First-principles data

ordered Al2SiSe0.5S0.5 (space group #82); HSE12; V/N: 22 Å^3/atom
Cu3NiTe3Se (space group #160); revTPSS (remark: doubtful: it includes the strain energy of another functional's geometry); formation energy referenced to the P-43m phases of Cu3NiTe4 and Cu3NiSe4: -5.280 meV atom⁻¹
HfPdGe (space group #62); r²SCAN; compression modulus: 168 GPa
Co2Hf3Si4(110) (space group #12), 14.2 Å film; r²SCAN; mean nearest-neighbour (NN) spacing: 2.368 Å; geometric slab thickness excluding atomic radii: 12.99 Å; shortest interatomic contact: 2.160 Å
V2CSi (space group #194), neutral silicon vacancy (Vac(Si)), 32-atom cell, from the pure elements; TM (remark: doubtful: it includes the strain energy of another functional's geometry); ΔEf: 2.2 eV
CoPdZn6 (space group #123), neutral palladium vacancy (V(Pd)), 32-atom cell; r²SCAN; average DOS within approximately ±0.4 eV of the Fermi level: 0.474 states/eV per atom
beta-MoB2, tungsten substituting for molybdenum (W(Mo)), 1 in 8; BEEF-vdW; average DOS within approximately ±0.4 eV of the Fermi level: 0.298 states/eV per atom
CaYTeSe(11-20) (space group #160), 8.4 Å film; r²SCAN; mean nearest-neighbour (NN) spacing: 2.885 Å; geometric slab thickness excluding atomic radii: 6.867 Å; shortest interatomic contact: 2.787 Å